Simulation summary

an optimally tuned hybrid (PBE-based, with a spin-orbit correction) run on orthorhombic Al2GaN3 (Cmc2_1) finished: calculated energy difference ΔEg between the smallest direct and fundamental band gaps using the optimally tuned (OT) hybrid = 0.00 eV
an optimally tuned hybrid (PBE-based, with a spin-orbit correction) run on SrCaYAgHg2O6 (P21/m) finished: calculated energy difference ΔEg between the smallest direct and fundamental band gaps using the optimally tuned (OT) hybrid = 0.12 eV
an optimally tuned hybrid (PBE-based, with a spin-orbit correction) run on Be2Ge3As2Te (P-4m2) finished: calculated energy difference ΔEg between the smallest direct and fundamental band gaps using the optimally tuned (OT) hybrid = 0.00 eV
an optimally tuned hybrid (PBE-based) run on cubic Co2MgS4 (Fd-3m) finished: calculated energy difference ΔEg between the smallest direct and fundamental band gaps using the optimally tuned (OT) hybrid = 0.53 eV, tuned fraction of short-range exact exchange = 18.5 %, quadratic spread of the Wannier function used to tune the functional = 2.18 Å²
an optimally tuned hybrid (PBE-based, with a spin-orbit correction) run on orthorhombic In4SeS3 (Pmn2_1) finished: calculated energy difference ΔEg between the smallest direct and fundamental band gaps using the optimally tuned (OT) hybrid = 0.19 eV
an optimally tuned hybrid (PBE-based, with a spin-orbit correction) run on rhombohedral RbIO3 (R3m) finished: calculated energy difference ΔEg between the smallest direct and fundamental band gaps using the optimally tuned (OT) hybrid = 0.00 eV
an optimally tuned hybrid (PBE-based, with a spin-orbit correction) run on Ba3Sr3Be2O8 (P1) finished: calculated energy difference ΔEg between the smallest direct and fundamental band gaps using the optimally tuned (OT) hybrid = 0.00 eV
an optimally tuned hybrid (PBE-based, with a spin-orbit correction) run on monoclinic Al32AsP31 (Pm) finished: calculated energy difference ΔEg between the smallest direct and fundamental band gaps using the optimally tuned (OT) hybrid = 0.20 eV
an optimally tuned hybrid (PBE-based, with a spin-orbit correction) run on chalcopyrite AlInAs2 finished: calculated energy difference ΔEg between the smallest direct and fundamental band gaps using the optimally tuned (OT) hybrid = 0.00 eV